DFT results

PBEsol on r2SCAN geometries predicts that germanium impurity atoms dissolved in Pd2Si (P-62m) (rich limits set by the pure elements or spontaneous vacancies, ignoring other compounds) (remark: not checked against measurements) has an equilibrium activation energy of diffusion as an interstitial, from its most stable site (Pd-rich) of 5.39 eV and an equilibrium activation energy of diffusion as an interstitial, from its most stable site (Si-rich) of 3.26 eV.

PBEsol on r2SCAN geometries predicts that gold impurity atoms dissolved in MoP (P-6m2) (rich limits set by the pure elements or spontaneous vacancies, ignoring other compounds) (remark: not checked against measurements) has an equilibrium activation energy of diffusion as an interstitial, from its most stable site (Mo-rich) of 6.27 eV and an equilibrium activation energy of diffusion as an interstitial, from its most stable site (P-rich) of 6.25 eV.

r2SCAN meta-GGA gives germanium impurity atoms dissolved in NiSi2 (Fm-3m) (rich limits set by the pure elements or spontaneous vacancies, ignoring other compounds) (remark: not checked against measurements) an equilibrium activation energy of diffusion as an interstitial, from its most stable site (Ni-rich) of 5.58 eV and an equilibrium activation energy of diffusion as an interstitial, from its most stable site (Si-rich) of 5.42 eV.

RPBE on r2SCAN geometries gives gallium impurity atoms dissolved in Ni3Si (Pm-3m) (rich limits set by the pure elements or spontaneous vacancies, ignoring other compounds) (remark: not checked against measurements) an equilibrium activation energy of diffusion as an interstitial, from its most stable site (Ni-rich) of 5.02 eV and an equilibrium activation energy of diffusion as an interstitial, from its most stable site (Si-rich) of 4.24 eV.

optB86b-vdW on r2SCAN geometries gives iridium impurity atoms dissolved in WSi2 (I4/mmm) (rich limits set by the pure elements or spontaneous vacancies, ignoring other compounds) (remark: not checked against measurements; may not be converged with the cell's size; this route is in doubt) an equilibrium activation energy of diffusion as an interstitial, from its most stable site (W-rich) of 6.40 eV and an equilibrium activation energy of diffusion as an interstitial, from its most stable site (Si-rich) of 7.32 eV.

r2SCAN meta-GGA predicts that silver impurity atoms dissolved in ZrC (Fm-3m) (rich limits set by the pure elements or spontaneous vacancies, ignoring other compounds) (remark: not checked against measurements) has an equilibrium activation energy of diffusion as an interstitial, from its most stable site (Zr-rich) of 6.37 eV and an equilibrium activation energy of diffusion as an interstitial, from its most stable site (C-rich) of 5.22 eV.

optB86b-vdW on r2SCAN geometries predicts that titanium impurity atoms dissolved in Mo3Si (Pm-3n) (rich limits set by the pure elements or spontaneous vacancies, ignoring other compounds) (remark: not checked against measurements) has an equilibrium activation energy of diffusion as an interstitial, from its most stable site (Mo-rich) of 8.10 eV and an equilibrium activation energy of diffusion as an interstitial, from its most stable site (Si-rich) of 8.51 eV.

optB86b-vdW on r2SCAN geometries predicts that indium impurity atoms dissolved in V2N (P-31m) (rich limits set by the pure elements or spontaneous vacancies, ignoring other compounds) (remark: not checked against measurements) has an equilibrium activation energy of diffusion as an interstitial, from its most stable site (V-rich) of 5.25 eV and an equilibrium activation energy of diffusion as an interstitial, from its most stable site (N-rich) of 6.89 eV.

optB86b-vdW on r2SCAN geometries gives nickel impurity atoms dissolved in NbC (Fm-3m) (rich limits set by the pure elements or spontaneous vacancies, ignoring other compounds) (remark: not checked against measurements; this route is in doubt) an equilibrium activation energy of diffusion as an interstitial, from its most stable site (Nb-rich) of 4.67 eV and an equilibrium activation energy of diffusion as an interstitial, from its most stable site (C-rich) of 4.55 eV.

PBEsol on r2SCAN geometries gives sodium impurity atoms dissolved in MoN (Pnma) (rich limits set by the pure elements or spontaneous vacancies, ignoring other compounds) (remark: not checked against measurements; the perfect host can distort, which makes this less sure; this route is in doubt) an equilibrium activation energy of diffusion as an interstitial, from its most stable site (Mo-rich) of 9.44 eV and an equilibrium activation energy of diffusion as an interstitial, from its most stable site (N-rich) of 10.51 eV.

RPBE on r2SCAN geometries predicts that cadmium impurity atoms dissolved in MoSi2 (I4/mmm) (rich limits set by the pure elements or spontaneous vacancies, ignoring other compounds) (remark: not checked against measurements; may not be converged with the cell's size; a lower, disordered structure isn't counted; this route is in doubt) has an equilibrium activation energy of diffusion as an interstitial, from its most stable site (Mo-rich) of 6.25 eV and an equilibrium activation energy of diffusion as an interstitial, from its most stable site (Si-rich) of 5.56 eV.

RPBE on r2SCAN geometries gives zinc impurity atoms dissolved in Nb2N (P-31m) (rich limits set by the pure elements or spontaneous vacancies, ignoring other compounds) (remark: not checked against measurements) an equilibrium activation energy of diffusion as an interstitial, from its most stable site (Nb-rich) of 3.87 eV and an equilibrium activation energy of diffusion as an interstitial, from its most stable site (N-rich) of 5.09 eV.

PBEsol on r2SCAN geometries predicts that dissolved Re in MoC (P-6m2) (rich limits set by the pure elements or spontaneous vacancies, ignoring other compounds) (remark: not checked against measurements) has an equilibrium activation energy of diffusion as an interstitial, from its most stable site (Mo-rich) of 11.88 eV and an equilibrium activation energy of diffusion as an interstitial, from its most stable site (C-rich) of 12.33 eV.

optB86b-vdW on r2SCAN geometries gives gold impurity atoms dissolved in W2C (P-31m) (rich limits set by the pure elements or spontaneous vacancies, ignoring other compounds) (remark: not checked against measurements) an equilibrium activation energy of diffusion as an interstitial, from its most stable site (W-rich) of 4.61 eV and an equilibrium activation energy of diffusion as an interstitial, from its most stable site (C-rich) of 4.68 eV.

RPBE on r2SCAN geometries predicts that dissolved Os in TaSi2 (P6222) (rich limits set by the pure elements or spontaneous vacancies, ignoring other compounds) (remark: not checked against measurements) has an equilibrium activation energy of diffusion as an interstitial, from its most stable site (Ta-rich) of 4.15 eV and an equilibrium activation energy of diffusion as an interstitial, from its most stable site (Si-rich) of 5.37 eV.